| Formula | Symmetry | Case | Theory | Result |
|---|---|---|---|---|
| YAu2 | I4/mmm | on the lattice of ScAu2 | DFT (r2SCAN) | DOS within ~0.2 eV of E_F 0.318 states/eV per atom; ⟨v_F⟩ 7.082 10⁵ m/s |
| trigonal magnesium zinc oxide Mg2ZnO3 | P-3m1 | +0.8% [0001] uniaxial strain | DFT (r2SCAN) | lowest Γ-point phonon frequency excluding acoustic modes (imaginary reported as negative) 138.8 cm^-1; average high-frequency dielectric constant 3.463; orientationally averaged refractive index in the long-wavelength limit 1.861; refractive index difference n_e − n_o -0.012 |